DFT results

[PBEsol] Li2TaNbO6 [Fm-3m]: V/N = 12.1 Å³ per atom
[PET-MAD-S 1.6 (machine-learned potential)] CuGaSeTe [I212121], +2% biaxial strain in the (001) plane: V/N = 24.9 Å³ per atom